Calculated properties

Task: estimate the PBEsol result for AlW in P4/nmm.
Answer: DOS near E_F (about ±0.2 eV) 0.467 states/eV per atom, mean Fermi velocity ⟨v_F⟩ 4.326 10⁵ m/s, polycrystalline shear modulus in the Voigt-Reuss-Hill approximation 115.5 GPa, Young's modulus (Voigt–Reuss–Hill average) 289.7 GPa, C11 311.1 GPa and C12 142.6 GPa

Task: estimate the rVV10 result for AlCuTe2 in Pm (at 2 GPa).
Answer: volume per atom 25 Å^3/atom

Q: What does HSE06 give for AlAs4GaIn2 in Cm?
A: The a-axis length is 13.79 Å, the b-axis length is 4.161 Å, the lattice parameter c is 7.228 Å, the theoretical density is 5.087 g/cc, the average distance from each atom to its closest neighbor is 2.504 Å and the ∠(a, c) of the conventional cell is 99.88 degrees.

Q: What does PBEsol give for Ag2CaSi4SrZn2 in C222?
A: The volume per atom is 18 Å^3/atom.

Q: What does WC give for Al3Ca3CuSn2 in P-62m?
A: The volume per atom is 22 Å^3/atom.

Q: What does PBEsol give for CuPdZn2 in P4/mmm (remark: without LO-TO splitting)?
A: The maximum zone-center phonon frequency (no LO-TO splitting) is 224 cm^-1.

Task: estimate the HSE12 result for Ba2Br5 in Ibam.
Answer: DOS near E_F (about ±0.4 eV) 0.153 states/eV per atom

Q: What does PBEsol give for Ba2HfO6Ta in P4/mmm?
A: The formation enthalpy is -3.2 eV/atom.